Simulation summary

According to LDA, the (1 0 0) Ca2SnO4 surface (Pbam, #55) (slab thickness = 14.3 Å) has a CBM depth below vacuum of 4.14 eV.
According to HSE06, the (1 0 0) Na2CdSiSe4 surface (I-4, #82) (slab thickness = 10.0 Å) has a CBM depth below vacuum of 3.14 eV.
According to HISS, the (11-20) 2H-YCuO2 surface (slab thickness = 8.8 Å) has a CBM depth below vacuum of 1.28 eV.
At the PBEsol level, the (11-20) ordered Cd0.2Zn0.8Se0.4Te0.6 surface (R3m, #160) (slab thickness = 8.4 Å) shows a CBM depth below vacuum of 3.72 eV.